Within r2SCAN, tetragonal KNaO4RbRe [#82] (remark: doubtful: the cell and its end members may not have kept one structure) is found to have an energy of mixing from RbK2ReO4 and RbNa2ReO4 in the I-4 structure of -13.95 meV/atom.